zinc blende cuprous hydride, without spin polarization by r2SCAN+rVV10 => ρ<sub>calc</sub> 6.91 g/cm³, E<sub>coh</sub> 3.12 eV atom⁻¹; vs observed: CuH (wurtzite (B4), P63mc): density 6.38 g/cm³
cubic MgMnF<sub>6</sub> (space group Fm-3m, No. 225) by DFT (PBE) => ρ<sub>calc</sub> 2.86 g/cm³, formation energy ΔE<sub>cp</sub> relative to the most competing phases 7 meV/atom, E<sub>coh</sub> 4.34 eV atom⁻¹; vs observed: MgMnF6 (LiSbF6 type, R-3): density 3.39 g/cm³ (X-ray density)
HgFe2Se2 (space group I4/mmm) by DFT (PBEsol) => ρ<sub>calc</sub> 7.62 g/cm³, DOS at the Fermi level 0.28 per eV per atom
La2PdTe3 (space group R3m), no spin by DFT (PBE) => ρ<sub>calc</sub> 5.93 g/cm³, E<sub>coh</sub> 4.52 eV atom⁻¹
monoclinic FeF<sub>3</sub> (ferric fluoride) (space group C2, No. 5) by r2SCAN+U => ρ<sub>calc</sub> 3.75 g/cm³, formation energy ΔE<sub>cp</sub> relative to the most competing phases 127 meV/atom; vs observed: FeF3 (D0_12, R-3c): density 3.52 g/cm³
(H3O)Cl (space group R3m) by DFT (PBE) => ρ<sub>calc</sub> 1.24 g/cm³, formation energy ΔE<sub>cp</sub> relative to the most competing phases -35 meV/atom, E<sub>coh</sub> 3.17 eV atom⁻¹
trigonal LiMnTiI<sub>6</sub> (space group P312, No. 149) by r2SCAN+U+rVV10 => ρ<sub>calc</sub> 4.85 g/cm³, formation energy ΔE<sub>cp</sub> relative to the most competing phases 41 meV/atom
monoclinic BaSiB<sub>2</sub>O<sub>6</sub> (space group P2<sub>1</sub>/c, No. 14) by r2SCAN meta-GGA => ρ<sub>calc</sub> 4.05 g/cm³, formation energy ΔE<sub>cp</sub> relative to the most competing phases 37 meV/atom, E<sub>coh</sub> 6.55 eV atom⁻¹
triclinic Hg<sub>7</sub>O<sub>6</sub>Cl<sub>2</sub> (space group P-1, No. 2) by r2SCAN+D4 => ρ<sub>calc</sub> 9.24 g/cm³
rhombohedral cesium tribromogermanate (space group R3m, No. 160) by r2SCAN+rVV10 => ρ<sub>calc</sub> 4.24 g/cm³, formation energy ΔE<sub>cp</sub> relative to the most competing phases -28 meV/atom, E<sub>coh</sub> 3.10 eV atom⁻¹
tetragonal TiMo<sub>2</sub>B<sub>2</sub> (space group P4/mbm, No. 127) by r2SCAN meta-GGA => ρ<sub>calc</sub> 7.72 g/cm³, E<sub>coh</sub> 6.35 eV atom⁻¹, DOS at the Fermi level 0.215 per eV per atom
tetragonal Li<sub>2</sub>HgO<sub>2</sub> (space group I4/mmm, No. 139) by r2SCAN meta-GGA => ρ<sub>calc</sub> 5.86 g/cm³, E<sub>coh</sub> 3.34 eV atom⁻¹